First-principles data

The recoil ejection of GeH from the surface of Ge(100)-(2×1), with one SH and one H on each dimer, and every SH on the same side of the row (kick along the outward normal to the group GeH as a whole, which has 3 Ge-Ge bonds to the surface and whose Ge lies 2.34 Å below the highest atom, 1.28 nm² cell at 0 K, one trajectory after a recoil of 7.901 eV) was studied in r²SCAN molecular dynamics, where its potential energy change at 13.06 fs equals 1.04 eV, its potential energy change at 23.64 fs equals 2.51 eV, its potential energy change at 39.04 fs equals 4.15 eV, its potential energy change at 56.64 fs equals 4.80 eV, its potential energy change at 77.33 fs equals 4.84 eV and its potential energy change at 99.96 fs equals 5.08 eV.